Calculated properties

orthorhombic NiRu7Si12 (C222, No. 21) by r2SCAN meta-GGA (remark: doubtful: the cell and its end members may not have kept one structure) -> energy of mixing ΔE_mix (reference states: Ru2Si3 and Ni2Si3, both in space group P-4c2) 28.57 meV/atom
Ni7RuSi12 (C222) by r2SCAN meta-GGA (remark: doubtful: the cell and its end members may not have kept one structure) -> energy of mixing ΔE_mix (reference states: Ru2Si3 and Ni2Si3, both in space group P-4c2) 28.60 meV/atom